Computed values

According to CCSD(T)//ωB97X-D3(BJ), the gas-phase dissociation Nb(NtBu)(OH) → Nb(NtBu) + OH (remark: not checked against measurements; a ground state's spin is unsure) has a bond dissociation energy at 0 K of 4.89 eV.
According to PBE0-D3(BJ)//ωB97X-D3(BJ), the gas-phase dissociation MoO2H(iPr-amd) → MoO2H + iPr-amd (iPr-amd: N,N'-diisopropylacetamidinato) (remark: not checked against measurements) has a bond dissociation energy at 0 K of 4.60 eV.
According to r2SCAN-D4//ωB97X-D3(BJ), the gas-phase dissociation CoFCl(tmeda) → CoFCl + tmeda (tmeda: tetramethylethylenediamine) (remark: not checked against measurements) has a bond dissociation energy at 0 K of 2.35 eV.
According to r2SCAN-D4//ωB97X-D3(BJ), the gas-phase dissociation Mo(CO)5(SMe2) → Mo(CO)4(SMe2) + CO (remark: not checked against measurements) has a bond dissociation energy at 0 K of 1.65 eV.
According to r2SCAN-D4//ωB97X-D3(BJ), the gas-phase dissociation P(SiMe3)Cl2 → PCl2 + SiMe3 (remark: not checked against measurements) has a bond dissociation energy at 0 K of 2.67 eV.
According to B2GP-PLYP-D3(BJ)//ωB97X-D3(BJ), Sb(NCO)3(g) dissociating to Sb(NCO)2(g) and NCO(g) (remark: not checked against measurements) has a bond dissociation energy at 0 K of 3.50 eV.
According to ωB97M-V//ωB97X-D3(BJ), the gas-phase dissociation CoCp(py) → Co(py) + Cp (py: pyridine) (remark: not checked against measurements) has a bond dissociation energy at 0 K of 3.54 eV.
At the ωB97M-V//ωB97X-D3(BJ) level, the gas-phase dissociation S(OiPr)2 → S(OiPr) + OiPr (remark: not checked against measurements) shows a bond dissociation energy at 0 K of 2.78 eV.
According to ωB97M-V//ωB97X-D3(BJ), the gas-phase dissociation ScH(iPr)2 → ScH(iPr) + iPr (remark: not checked against measurements) has a bond dissociation energy at 0 K of 2.66 eV.
According to CCSD(T)//ωB97X-D3(BJ), Ni(CO)3(PH3)(g) dissociating to Ni(CO)3(g) and PH3(g) (remark: not checked against measurements; some of this molecule's thresholds have a large triples correction) has a bond dissociation energy at 0 K of 1.13 eV.
According to PBE0-D3(BJ)//ωB97X-D3(BJ), the gas-phase dissociation Sc(NEtMe)2(OH) → Sc(NEtMe)(OH) + NEtMe (remark: not checked against measurements) has a bond dissociation energy at 0 K of 3.54 eV.
At the CCSD(T)//ωB97X-D3(BJ) level, the gas-phase dissociation Pt(MeCp)Me → PtMe + MeCp (remark: not checked against measurements; a ground state's spin is unsure) shows a bond dissociation energy at 0 K of 2.66 eV.